{"formula": "Ca₄Se₂BrCl₃", "sg": "#8", "xc": "PBEsol", "static dielectric constant": 7.0}
{"formula": "Ga₅Al₃C₂O₈", "sg": "#1", "xc": "r2SCAN", "mean electron effective mass [m_e]": 0.34}
{"formula": "Cd₂CsRbAs₂", "sg": "#164", "xc": "HSE06", "calculated smallest direct gap [eV]": 0.397, "hole mass (harmonic mean over directions) [m_e]": 0.071, "shear modulus (Hill average) [GPa]": 17.51, "Young's modulus (Hill average) [GPa]": 43.15, "elastic constant C11 [GPa]": 75.79, "elastic constant C12 [GPa]": 27.05}
{"formula": "HfLi₄S₄", "sg": "#121", "xc": "PBEsol", "calculated band gap [eV]": 3.04}
{"formula": "HfZnN₂", "sg": "#141", "xc": "PET-OMat-S (machine-learned potential)", "elastic Debye temperature [K]": 445.8}
{"formula": "pyrochlore In₂Si₂O₇", "xc": "r2SCAN+D3(BJ)-ATM", "mean electronic relative permittivity": 3.871, "long-wavelength refractive index (mean over directions)": 1.968, "birefringence (extraordinary less ordinary index)": 0.000}
{"formula": "In4As3Bi", "sg": "Amm2", "xc": "AM05", "formation energy [eV/atom]": -0.11}
{"formula": "B₂Ga₂Al₃As₇", "sg": "#160", "xc": "PET-OMat-S (machine-learned potential)", "volume [Å³/atom]": 20.9}
{"formula": "SnGa₂MgN₄", "sg": "#121", "xc": "PET-OMat-S (machine-learned potential)", "bulk modulus [GPa]": 140}
{"formula": "antiperovskite Mn₄N", "sg": "#221", "case": "at 12 GPa", "xc": "HSE03", "remark": "without LO-TO splitting", "highest zone-center phonon frequency [cm-1]": 655}
{"formula": "Hg₂Mg₂SSe₃", "sg": "#156", "xc": "HSE06", "remark": "without LO-TO splitting", "highest zone-center phonon frequency [cm-1]": 350}
{"formula": "Pd₂NiTi₃Ge₃", "sg": "#38", "case": "+1.5% uniaxial strain along [100]", "xc": "PBEsol", "lowest optical phonon at the zone centre (negative if imaginary) [cm⁻¹]": 87.79}
{"formula": "GaMn", "sg": "#198", "xc": "PET-OMat-S (machine-learned potential)", "volume [Å³/atom]": 14.0}
{"formula": "La₃SrBa₂N₃O₃", "sg": "#8", "xc": "SOGGA11", "hole mass (harmonic mean over directions) [m_e]": 1.060}
{"formula": "In₄CuAu", "sg": "#123", "case": "+1% biaxial strain in the (110) plane, other dimensions held", "xc": "r2SCAN", "remark": "without LO-TO splitting", "highest zone-center phonon frequency [cm-1]": 156}
{"formula": "Pt₂NbMg", "sg": "#123", "xc": "AM05", "formation energy [eV/atom]": -0.72}
{"formula": "CuSiO₃", "sg": "#51", "case": "+1.5% uniaxial strain along [010]", "xc": "r2SCAN+D3(BJ)", "remark": "not the ground state", "longest distance from Si to its first shell of neighbours [Å]": 1.669, "mean transverse strain [%]": -0.391}
{"formula": "Li2O", "sg": "Pnma", "case": "-0.8% uniaxial strain along [100]", "xc": "LC-ωPBE", "calculated smallest direct gap [eV]": 13.24}
{"formula": "HfSc₂Zn", "sg": "#123", "case": "on the lattice of MgSc2Hf", "xc": "r2SCAN+SOC", "calculated band gap [eV]": 0.00}
{"formula": "KNaCdSe2", "sg": "I-4m2", "xc": "HSE06", "calculated band gap [eV]": 1.92}
{"formula": "GaLiPdBa", "sg": "#160", "xc": "PET-OMat-S (machine-learned potential)", "shear modulus (Hill average) [GPa]": 9.17, "Young's modulus (Hill average) [GPa]": 25.37, "elastic constant C11 [GPa]": 67.98, "elastic constant C12 [GPa]": 42.39, "elastic constant C13 [GPa]": 19.89, "elastic constant C33 [GPa]": 44.55}
{"formula": "HgMg₄STe₄", "sg": "#160", "xc": "LDA", "volume [Å³/atom]": 31.0}
{"formula": "MnSiAl", "sg": "#131", "xc": "v2-sregTM", "density of states within about 0.2 eV of the Fermi level [states/eV per atom]": 0.432, "spin polarisation near the Fermi level [%]": 4.66, "largest spin moment on one atom [μB]": 1.183}
{"formula": "Zn₅CdSTe₂Se₃", "sg": "#8", "xc": "LAK", "calculated band gap [eV]": 1.79}